First-principles data

Crystal	Symmetry	Case	Functional	Remark	Result
tetragonal Zr2Zn3	#127	neutral Zn-on-Zr antisite, 30-atom cell	r²SCAN+SOC	-	N(E) within ~0.4 eV of EF 0.537 states/eV per atom
hexagonal CaMn6As4	#187	-	GGA-PBEsol	not the ground state	N(E) within ~0.4 eV of EF 0.794 states/eV per atom; spin polarization around the Fermi energy -24.22 %; highest spin moment of any atom 2.287 Bohr magnetons
monoclinic Cu2AlTeSe2	#8	-	SOGGA	-	N(E) within ~0.4 eV of EF 0.538 states/eV per atom
BaMoSbO6	P312	neutral Ba interstitial, 27-atom cell	rVV10	-	N(E) within ~0.4 eV of EF 0.300 states/eV per atom
tetragonal Ta6WMo	#139	-	GGA-PBEsol	-	N(E) within ~0.4 eV of EF 1.071 states/eV per atom
beta-niobium hemicarbide	#162	substitutional In on the Nb site, 1 in 18	GGA-PBEsol	-	N(E) within ~0.4 eV of EF 0.489 states/eV per atom
tetragonal Ag4CuIn	#123	neutral missing Ag atom (12-fold site), 24-atom cell	HISS	-	N(E) within ~0.4 eV of EF 0.256 states/eV per atom
tetragonal LaRu2SiAs	#107	neutral missing Ru atom, 25-atom cell	optB88-vdW	-	N(E) within ~0.4 eV of EF 0.513 states/eV per atom
tetragonal Ti2In5	#127	substitutional Pd on the In site (site 2 of 2), 1 in 20	r²SCAN	-	N(E) within ~0.4 eV of EF 0.667 states/eV per atom
tetragonal Ca4Ag3Bi8	#115	neutral missing Ca atom (11-fold site), 30-atom cell	r²SCAN	-	N(E) within ~0.4 eV of EF 0.485 states/eV per atom
tetragonal Hf2NbAl	#123	neutral Al-on-Hf antisite, 32-atom cell	r²SCAN	-	N(E) within ~0.4 eV of EF 0.818 states/eV per atom
orthorhombic TiCuAl	#74	substitutional In on the Al site, 1 in 12	r²SCAN+D3(BJ)	-	N(E) within ~0.4 eV of EF 0.509 states/eV per atom; spin polarization around the Fermi energy -0.25 %; M_tot per cell 15.86 Bohr magnetons; highest spin moment of any atom 1.089 Bohr magnetons